Formula & Space group & Theory & Result \\
\hline
Th2TaIr5O2 & I4/mmm & r2SCAN & formation energy per atom -1.59 eV atom⁻¹ \\
Nb4Mn8AlSn3(100) slab & Pm-3m & r2SCAN+rVV10 & surface energy 1.75 J m⁻² \\
ZrSn2O6 & R-3m & r2SCAN+rVV10 & calculated band gap 2.34 eV \\
Zn2GaSbN4 & I-4 & r2SCAN & bulk elastic modulus 164 GPa \\
MnMoO(PO4) & C2/c & r2SCAN & stabilization energy of the best altermagnetic state over the best non-altermagnetic state -7.5 meV per magnetic atom \\
MgB2C6 & P21/c & HSE06 & calculated smallest direct gap 0.95 eV \\
MgGa2TiO6 & P-1 & r2SCAN+rVV10 & atomic volume 10.8 A^3/atom \\
Mn3Zn2Ga & P-3m1 & r2SCAN & ρ_calc 7.14 g/cm^3; decomposition energy (negative if stable) 15 meV per atom; E_coh 2.72 eV atom⁻¹; density of states at the Fermi level 0.28 per eV per atom \\